{"formula": "amorphous In-Ga-Zn-O (In:Ga:Zn = 4:1:1)", "case": "O atom (neighbours Zn at 2.02 Å (which has 4 O), In at 2.16 Å (5 O), In at 2.16 Å (6 O), In at 2.39 Å (7 O)), undefected host, quenched structure no. 6", "xc": "HSE06 ΔSCF on r2SCAN geometries", "remark": "not checked against measurements; a learned potential made the glass", "ΔEB(O 1s) with respect to the pristine-film O average [eV]": -0.29}
{"formula": "amorphous In2O3", "case": "O atom (neighbours In at 2.10 Å (which has 6 O), In at 2.15 Å (6 O), In at 2.18 Å (5 O), In at 2.45 Å (6 O); 2.57 Å from the defect) at interstitial H (charge -1; as H on metal; nearest metals In at 1.9 Å, In at 2.0 Å, In at 2.8 Å, In at 3.3 Å and In at 3.6 Å)", "xc": "r2SCAN ΔSCF", "remark": "not checked against measurements; a learned potential made the glass; usually not the lowest form at this charge; without the cell's charged background, about 0.2 eV higher per unit of positive charge", "ΔEB(O 1s) with respect to the pristine-film O average [eV]": -0.69}
{"formula": "(101) surface of α-cristobalite SiO2 with a single-silanol density of 4.9 nm⁻²", "case": "O atom (in CoHO2; bonded to O and Co; accepting an H bond from O) of the adsorbed product of the step O-Co(C5H5)* + H2O2 → O-Co(OOH)* + CpH (earlier: CoCp2 binds at O-H and loses Cp as CpH), adsorption density 0.61 nm⁻²", "xc": "PBEsol ΔSCF on r2SCAN+rVV10 geometries", "remark": "not checked against measurements; the product may have lower forms", "O 1s binding energy shift relative to the O atom bonded to H and O in gas-phase H2O2 [eV]": -3.04}
{"formula": "bare (111)-oriented copper surface", "case": "O atom (in CO; bonded to C; one of 2 alike) of the adsorbed product of the step Co(C5H5)(CO)* → Co(C5H5)* + CO* (earlier: CoCp(CO)2 dissociates at its bond to CO), adsorption density 1.14 nm⁻²", "xc": "PBEsol ΔSCF on r2SCAN+rVV10 geometries", "remark": "not checked against measurements; may be in another magnetic state; the product may have lower forms", "ΔEB(O 1s) + Φ(adsorbate-free surface), relative to gaseous (C5H5)Co(CO)2, O bonded to C [eV]": -2.72}
{"formula": "amorphous In-Ga-Zn oxide (In:Ga:Zn = 10:1:1)", "case": "O atom (neighbours Zn at 1.86 Å (which has 4 O), In at 2.08 Å (6 O), In at 2.14 Å (4 O); 2.7 Å from the defect) at an O vacancy (charge 0; the missing O was bonded to 2 In, 1 Ga and 1 Zn; nearest metals In at 1.4 Å, Ga at 1.7 Å, In at 2.5 Å, Zn at 2.6 Å and In at 3.5 Å)", "xc": "HSE06 ΔSCF on r2SCAN geometries", "remark": "not checked against measurements; a learned potential made the glass", "ΔEB(O 1s) with respect to the pristine-film O average [eV]": -0.51}
{"formula": "hydroxylated hexagonal La2O3(0001) surface at a coverage of 10.0 OH nm⁻²", "case": "surface O atom (bonded to H and La, and to Al of the adsorbate; donating an H bond to O; 0.4 Å above the adsorbate-free surface's top heavy atom) beside the adsorbed product of the step O-H* + O-AlEt2* → (O)2AlEt* + C2H6 (earlier: AlEt3 monomer binds at O-H and loses Et as C2H6), adsorption density 0.83 nm⁻²", "xc": "PBEsol ΔSCF on r2SCAN+rVV10 geometries", "remark": "its lab check passed, but had no case like this; one of several forms of this termination; the surface is metastable, as it has a lower form; the substrate's O line converged slowly; the product may have lower forms; a little less sure, as it converged slowly", "O 1s relative binding energy (substrate line set to zero) [eV]": 2.34}
{"formula": "a-Al2O3/a-InGaZn4O7 stack", "case": "O atom (bonded to 1 H at 0.96 Å, 1 Zn at 1.92 Å and 1 In at 2.19 Å; bonded to the added H; 5.9 Å into the amorphous InGaZn4O7 from the interface) at Sn on Zn's site with added H (charge +1; 6.2 Å into the amorphous InGaZn4O7 from the interface) in a stack", "xc": "r2SCAN ΔSCF on HSE06 geometries", "remark": "atoms' shifts narrowly missed their lab check; one small model of the interface; includes a wider rearrangement of the stack", "O 1s CLS vs. the same atom with the defect absent [eV]": 2.11}
{"formula": "bixbyite Sc2O3", "case": "scandium–oxygen divacancy (V(Sc)–V(O)), charge -3, on the Sc site with 6 O at 2.12 Å, atom: O with 3 Sc at 1.97 to 2.08 Å, 2.4 Å from the defect", "xc": "HSE06 ΔSCF on r2SCAN geometries", "remark": "such values missed their lab check", "ΔEB(O 1s) relative to the perfect crystal [eV]": -1.50}
{"formula": "amorphous Ga-Zn-O with Ga:Zn = 1:2", "case": "O atom (neighbours Ga at 1.91 Å (which has 4 O), Zn at 1.94 Å (4 O), Zn at 1.99 Å (3 O), Zn at 2.04 Å (4 O); 2.54 Å from the defect) at interstitial H (charge -1; as H on metal; nearest metals Zn at 1.7 Å, Zn at 1.7 Å, Zn at 2.6 Å, Ga at 2.7 Å and Zn at 2.7 Å)", "xc": "LAK ΔSCF on r2SCAN geometries", "remark": "not checked against measurements; a learned potential made the glass; usually not the lowest form at this charge; without the cell's charged background, about 0.2 eV higher per unit of positive charge", "ΔEB(O 1s) with respect to the pristine-film O average [eV]": -0.21}
{"formula": "bare β-Si3N4(0001)", "case": "O atom (bonded to C, and to Si of the surface) of intact adsorbed HCOOH, coverage 0.67 per nm²", "xc": "r2SCAN ΔSCF on r2SCAN+rVV10 geometries", "remark": "not checked against measurements; the surface is metastable, as it has a lower form; at best metastable, as a reacted form is lower", "O 1s binding energy shift relative to O bonded to C in gas-phase HCOOH [eV]": -1.40, "initial-state contribution to the oxygen 1s chemical shift from oxygen bonded to carbon in HCOOH vapour [eV]": 0.52, "final-state contribution to the O 1s core-level shift relative to O bonded to C in gas-phase HCOOH [eV]": -1.92}
{"formula": "Al2O3 film on the GaN(0001) substrate", "case": "O atom (bonded to 3 Al at 1.84 to 1.95 Å; 2.7 Å from the defect's centre; 3.2 Å into the amorphous Al2O3 from the interface at the Ga face (0001) of GaN) at an O vacancy (charge +2; 1.1 Å into the amorphous Al2O3 from the interface at the Ga face (0001) of GaN) in a stack", "xc": "HSE06 ΔSCF", "remark": "atoms' shifts narrowly missed their lab check; one small model of the interface; the glass has partly ordered; includes a wider rearrangement of the stack", "O 1s CLS vs. mean BE inside defect-free a-Al2O3 [eV]": 0.20}
{"formula": "HfO2 on (001) silicon", "case": "O atom (bonded to 3 Hf at 2.08 to 2.12 Å; 3.1 Å from the defect's centre; 2.4 Å into the amorphous HfO2 from the interface) at a Si dangling bond (backed by three Si) with added F (charge 0; 0.1 Å into the amorphous HfO2 from the interface) in a stack", "xc": "r2SCAN ΔSCF on HSE06 geometries", "remark": "atoms' shifts narrowly missed their lab check; one small model of the interface", "O 1s CLS vs. the same atom with the defect absent [eV]": -0.02}
{"formula": "surface-hydroxylated m-HfO2(-111) (2.3 OH_t and 2.3 OH_br per nm²)", "case": "O atom (in C6H14O3V; bonded to C and V, and to Hf of the surface; one of 2 alike) of the adsorbed product of the step O-H* + VO(OiPr)3 → O-VO(OiPr)2* + iPrOH, adsorption density 0.76 nm⁻²", "xc": "HSE06 ΔSCF on r2SCAN+rVV10 geometries", "remark": "not checked against measurements; the product may have lower forms", "core-level O 1s binding-energy shift (relative to O bonded to C and V in gaseous VO(OiPr)3) [eV]": -0.13}
{"formula": "amorphous In-Ga-Zn oxide (In:Ga:Zn = 1:2:1)", "case": "O atom (of a hydroxyl; neighbours Zn at 1.93 Å (which has 6 O), Zn at 2.02 Å (5 O); H at 0.967 Å; 0.97 Å from the defect) at interstitial H (charge -1; as a hydroxyl; nearest metals Zn at 2.3 Å, Zn at 2.4 Å, Zn at 2.6 Å, Ga at 2.8 Å and Ga at 3.5 Å)", "xc": "r2SCAN ΔSCF", "remark": "a learned potential made the glass; metals trap two of the electrons, and in HSE06 such forms are almost never as stable as charge +1; includes a lasting rearrangement of the glass; without the cell's charged background, about 0.2 eV higher per unit of positive charge", "ΔEB(O 1s) with respect to the pristine-film O average [eV]": 0.80}
{"formula": "metal-insulator-metal structure with Pt(111) electrodes and an amorphous HfO2 dielectric", "case": "added O atom (bonded to 4 Pt at 2.00 to 2.07 Å; 2.9 Å into the electrode from the electrode's outer plane) at interstitial O (2.9 Å into the electrode from the electrode's outer plane) in a stack", "xc": "r2SCAN ΔSCF", "remark": "atoms' shifts narrowly missed their lab check; one small model of the interface; the stack has a lower, rebuilt form; includes a wider rearrangement of the stack; the shift's zero is unsure by a few tenths of an eV; includes this model's interface dipole", "ΔEB(O 1s) relative to the mean EB 3 to 5.5 Å from the metal in amorphous HfO2 without the defect [eV]": 1.33}
{"formula": "bare β-Ga2O3(010)", "case": "O atom (bonded to C; O-C 1.13 Å) of intact adsorbed Mo(CO)6, coverage 0.73 per nm²", "xc": "HSE06 ΔSCF on r2SCAN+rVV10 geometries", "remark": "not checked against measurements; the surface is metastable, as it has a lower form; less sure, as electrons probably drifted into a level that the hole pulls down", "core-level O 1s binding-energy shift relative to O bonded to C in gaseous hexacarbonylmolybdenum [eV]": 0.79}
{"formula": "amorphous In-Ga-Zn-O (In:Ga:Zn = 1:3:6)", "case": "O atom (neighbours Ga at 1.85 Å (which has 4 O), Zn at 2.01 Å (3 O), Zn at 2.07 Å (5 O), Ga at 2.13 Å (5 O); 2.76 Å from the defect) at an O vacancy (charge 0; the missing O was bonded to 1 Ga and 3 Zn; nearest metals Zn at 1.7 Å, Zn at 1.7 Å, Zn at 1.9 Å, Ga at 2.1 Å and Ga at 3.3 Å)", "xc": "LAK ΔSCF on r2SCAN geometries", "remark": "not checked against measurements; a learned potential made the glass", "ΔEB(O 1s) with respect to the pristine-film O average [eV]": 0.03}
{"formula": "GaN(0001) with 75% NH2 and 25% NH3 on the top-layer Ga sites", "case": "O atom (in CHO2, which has no bond to the surface; bonded to C; accepting 2 H bonds from N; one of 2 alike) of reacted HCOOH (split into CHO2 (with no bond to the surface) and H (on N)), adsorption density 0.95 nm⁻²", "xc": "PBEsol ΔSCF on r2SCAN+rVV10 geometries", "remark": "not checked against measurements; the slab has an unscreened polarization field; other products may be lower", "O 1s binding energy shift relative to O bonded to C in gas-phase HCOOH [eV]": -4.03}
{"formula": "a-HfO2/a-In2O3 stack", "case": "O atom (bonded to 1 O at 1.44 Å, 2 Hf at 2.25 to 2.37 Å and 1 La at 2.47 Å; bonded to the added La; 2.4 Å into the amorphous HfO2 from the interface) at an O vacancy with 2 La in place of 2 Hf beside it (charge +2; 1.5 Å into the amorphous HfO2 from the interface) in a stack", "xc": "PBEsol ΔSCF on HSE06 geometries", "remark": "atoms' shifts narrowly missed their lab check; one small model of the interface; includes a wider rearrangement of the stack; a final state kept from drawing electrons into an empty level", "O 1s CLS vs. the same atom with the defect absent [eV]": 2.88, "initial-state O 1s binding energy shift relative to the same atom in the defect-free structure [eV]": 2.80, "core-hole screening contribution to the O 1s shift with respect to the same atom in the absence of the defect [eV]": 0.08}
{"formula": "amorphous In-Zn-O with In:Zn = 1:1", "case": "O atom (neighbours Zn at 2.05 Å (which has 4 O), In at 2.11 Å (4 O), Zn at 2.14 Å (5 O), Zn at 2.14 Å (5 O); 2.36 Å from the defect) at an O vacancy with one H 4.6 Å away (charge -1; as H on metal; the missing O was bonded to 3 In and 1 Zn; the metals nearest to the vacant site are In at 1.7 Å, In at 2.3 Å, In at 2.5 Å, In at 2.5 Å and Zn at 3.5 Å)", "xc": "HSE06 ΔSCF on r2SCAN geometries", "remark": "not checked against measurements; a learned potential made the glass; it may ionize in a larger cell; metals trap two of the electrons, and in HSE06 such forms are almost never as stable as charge +1; without the cell's charged background, about 0.2 eV higher per unit of positive charge", "ΔEB(O 1s) with respect to the pristine-film O average [eV]": -1.53}
{"formula": "Si(100)-(2×1):H with H–Si–Si–H dimers", "case": "O atom (bonded to 2 Si of the surface) of reacted MoOCl4 (split into Cl4Mo (on H) and O (on Si)), adsorption density 0.85 nm⁻²", "xc": "r2SCAN ΔSCF on r2SCAN+rVV10 geometries", "remark": "not checked against measurements; other products may be lower", "O 1s binding energy shift relative to O bonded to Mo in gas-phase MoOCl4 [eV]": -3.06, "initial-state contribution to the oxygen 1s chemical shift from oxygen bonded to molybdenum in MoOCl4 vapour [eV]": -2.39, "final-state contribution to the O 1s core-level shift relative to O bonded to Mo in gas-phase MoOCl4 [eV]": -0.67}
{"formula": "amorphous In-Ga oxide (In:Ga = 1:1)", "case": "O atom (neighbours In at 2.09 Å (which has 6 O), In at 2.18 Å (5 O), In at 2.23 Å (6 O); 3.17 Å from the defect) at an O vacancy holding one H (charge -1; as H on metal; the missing O was bonded to 2 In and 1 Ga; nearest metals Ga at 1.9 Å, In at 2.3 Å, In at 2.5 Å, In at 3.6 Å and Ga at 3.7 Å)", "xc": "HSE06 ΔSCF on r2SCAN geometries", "remark": "not checked against measurements; a learned potential made the glass; it may ionize in a larger cell; metals trap two of the electrons, and in HSE06 such forms are almost never as stable as charge +1; without the cell's charged background, about 0.2 eV higher per unit of positive charge", "ΔEB(O 1s) with respect to the pristine-film O average [eV]": -1.39}
{"formula": "HfO2/SiO2/Si(110)", "case": "O atom (bonded to 4 Hf at 2.11 to 2.31 Å; 0.2 Å from the defect's centre; 2.9 Å into the amorphous HfO2 from the SiO2/HfO2 interface nearest the channel's upper face) at an O vacancy (charge +2; 2.9 Å into the amorphous HfO2 from the SiO2/HfO2 interface nearest the channel's upper face) in a stack", "xc": "HSE06 ΔSCF", "remark": "atoms' shifts narrowly missed their lab check; one small model of the interface; atoms move off their sites; the defect has rebonded away from its first site", "O 1s CLS vs. the same atom with the defect absent [eV]": 1.04}
{"formula": "amorphous In-Ga-Zn-O (In:Ga:Zn = 1:1:2)", "case": "O atom (neighbours Ga at 1.79 Å (which has 4 O), Zn at 1.97 Å (4 O), In at 2.06 Å (5 O); 2.7 Å from the defect) at an O vacancy (charge +2; the missing O was bonded to 2 Ga and 1 Zn; nearest metals Zn at 2.6 Å, Ga at 2.9 Å, Ga at 3.0 Å, Zn at 3.1 Å and Zn at 3.2 Å)", "xc": "HSE06 ΔSCF on r2SCAN geometries", "remark": "not checked against measurements; a learned potential made the glass; includes a lasting rearrangement of the glass; without the cell's charged background, about 0.2 eV higher per unit of positive charge", "ΔEB(O 1s) with respect to the pristine-film O average [eV]": 0.95}